Simulation summary

With PET-OMat-S (machine-learned potential), we obtain for neutral In on the Ag site in AgIn (P6/mmm) (in the indium-rich limit, using a cell of 36 atoms) a ΔEf of 0.49 eV.
Calculations on the (101) surface of Zr4NiGa (P4/mcc) (4.1 Å film) with DFT (LDA) yield a work function Φ of 3.91 eV.
Calculations on a (100) slab of Nb2Pd (Fmmm) (film 9.0 angstroms in thickness) with HISS+SOC yield a work function Φ of 3.82 eV.
Calculations on a Cd substitutional on Zn in Hf2Rh4ScZn (R-3m) (1 in every 4 substituted) with optPBE-vdW yield a N(E) within ~0.4 eV of EF of 0.582 states/eV per atom.
With DFT (r2SCAN), we obtain for neutral Fe on the Li site (site 4 of 4) in Fe3Li4NbO12 (P2) (40 atoms per supercell) (remark: not the ground state) a total magnetization of the cell of 21 μ_B and a maximum atom-resolved spin moment of 3.789 μ_B.
Calculations on a (110) slab of Ag8GaZn2 (C2/m) (film 7.8 angstroms in thickness) with hybrid DFT (HSE06) yield a theoretical energy band gap of 0.00 eV.
Calculations on Mn2S6Ta (C2/m) with rVV10 yield a N(E) within ~0.2 eV of EF of 0.426 states/eV per atom, an electron spin polarization in an energy window around EF of -82.80 %, an arithmetic mean of the Voigt and Reuss shear moduli of 26.39 GPa, an aggregate Young's modulus Y (VRH) of 65.71 GPa, a maximum atom-resolved spin moment of 2.532 μ_B and a Hill-averaged Poisson ratio of 0.245.
Calculations on Au2HgSSe3Si (Cm) with DFT (r2SCAN) yield a volume per atom of 25.3 Å3/atom.